DFT results

- ThPt2B2C [I4/mmm], (100) surface, 7.6 Å film: HSE06 (remark: doubtful: it includes the strain energy of another functional's geometry) surface energy 2.2 J/m²